Formula & Case & Functional & Remark & Vertical ionization energy from occupied level 1 (counted from the HOMO, degenerate levels as one) [eV] & Vertical ionization energy from occupied level 2 (counted from the HOMO, degenerate levels as one) [eV] & Vertical ionization energy from occupied level 3 (counted from the HOMO, degenerate levels as one) [eV] & Vertical ionization energy from occupied level 4 (counted from the HOMO, degenerate levels as one) [eV] & Vertical ionization energy from occupied level 5 (counted from the HOMO, degenerate levels as one) [eV] & Vertical ionization energy from occupied level 6 (counted from the HOMO, degenerate levels as one) [eV] \\
\hline
gaseous Ru(allyl)2(CO) & name: bis(allyl)(carbonyl)ruthenium & G0W0@ωB97X-D3(BJ)//ωB97X-D3(BJ) & not checked against measurements & 7.8 & 8.2 & 9.2 & 9.4 & 10.2 & 10.7 \\
gaseous TaF5 & name: tantalum pentafluoride & G0W0@ωB97X-D3(BJ)//ωB97X-D3(BJ) & not checked against measurements & 15.4 & 15.6 & 16.5 & 17.8 & 17.9 & 18.3 \\
gaseous SiMe2I & name: iododimethylsilicon & G0W0@ωB97X-D3(BJ)//ωB97X-D3(BJ) & not checked against measurements & 7.9 & 9.6 & 9.8 & 10.1 & 11.1 & 11.4 \\
gaseous LuF & name: lutetium monofluoride & G0W0@ωB97X-D3(BJ)//ωB97X-D3(BJ) & not checked against measurements & 7.1 & 14.1 & 14.5 & 17.5 & 33.9 & 37.5 \\